PBEsol at r2SCAN's lattice predicts that the complex formed by a Be interstitial and Fe substituting for Ga (Be_i–Fe_Ga) in wurtzite gallium nitride (q = +1, point group Cs) has a mean Be–N distance (defect Be to 2 N neighbours) of 1.650 angstrom.